compound; space group; theory; remark; result
SrV2F6; Fddd; r2SCAN meta-GGA; -; "largest atomic moment 2.24 μB; magnetisation 0.00 T; lead of parallel spins over the best other order -59 meV per magnetic atom"
RbCrCl2; P4/mmm; r²SCAN+U; -; "largest atomic moment 3.75 μB; magnetisation 0.00 T; lead of parallel spins over the best other order -83 meV per magnetic atom"
potassium tetrachloromanganate(II); I4/mmm; r²SCAN+U; -; "largest atomic moment 4.45 μB; magnetisation 0.00 T; lead of parallel spins over the best other order -34 meV per magnetic atom"
LiFe₂Cl₆; Fdd2; r²SCAN+rVV10; -; "largest atomic moment 3.80 μB; magnetisation 0.00 T; lead of parallel spins over the best other order -3 meV per magnetic atom"
lithium iron arsenide; P4/nmm; r2SCAN meta-GGA; -; "largest atomic moment 2.82 μB; magnetisation 0.00 T; size of the spin polarisation at Fermi level 0.0 %; lead of parallel spins over the best other order -120.8 meV per magnetic atom"
CaEuAs; R3m; r2SCAN meta-GGA; -; "largest atomic moment 6.90 μB; magnetisation 0.85 T; size of the spin polarisation at Fermi level 74 %; lead of parallel spins over the best other order 5 meV per magnetic atom"
iron(III) iodide; P6₃/mcm; r²SCAN+rVV10; -; "largest atomic moment 3.78 μB; magnetisation 0.00 T; lead of parallel spins over the best other order -41 meV per magnetic atom"
RbV₄O₈; I4/m; r2SCAN meta-GGA; -; "largest atomic moment 1.00 μB; magnetisation 0.40 T; size of the spin polarisation at Fermi level 100 %; lead of parallel spins over the best other order 19 meV per magnetic atom"
Na3Mn2NiAs3; P4/nmm; r2SCAN meta-GGA; -; "largest atomic moment 3.94 μB; magnetisation 0.00 T; size of the spin polarisation at Fermi level 0.0 %; lead of parallel spins over the best other order -468 meV per magnetic atom"
GdBrCl; R3m; r²SCAN+rVV10; the magnetic order is undecided; "largest atomic moment 7.30 μB; magnetisation 1.12 T; lead of parallel spins over the best other order 1 meV per magnetic atom"
CrTaN₂; P6₃/mmc; r2SCAN meta-GGA; -; "largest atomic moment 2.43 μB; magnetisation 0.00 T; size of the spin polarisation at Fermi level 0.0 %; lead of parallel spins over the best other order -32.7 meV per magnetic atom"
Fe₂Pd₄As; P-4m2; r2SCAN meta-GGA; -; "largest atomic moment 3.30 μB; magnetisation 0.00 T; size of the spin polarisation at Fermi level 0.0 %; lead of parallel spins over the best other order -54 meV per magnetic atom"
Li₂CdMn₄N₄; Pmm2; r2SCAN meta-GGA; the magnetic order is undecided; "largest atomic moment 3.06 μB; magnetisation 0.00 T; size of the spin polarisation at Fermi level 0.0 %; lead of parallel spins over the best other order -171 meV per magnetic atom"
ScNbGe; P4/nmm; r2SCAN meta-GGA; the magnetic order is undecided; "largest atomic moment 0.26 μB; magnetisation 0.12 T; size of the spin polarisation at Fermi level 25 %; lead of parallel spins over the best other order 1 meV per magnetic atom"
K₈Ni₂W₃O₁₆; C2; r²SCAN+U; the magnetic order is undecided; "largest atomic moment 0.80 μB; magnetisation 0.04 T; lead of parallel spins over the best other order 0.0 meV per magnetic atom"
Ba2YbNbO6; Fm-3m; r2SCAN meta-GGA; the magnetic order is undecided; "largest atomic moment 0.94 μB; magnetisation 0.08 T; lead of parallel spins over the best other order 0.0 meV per magnetic atom"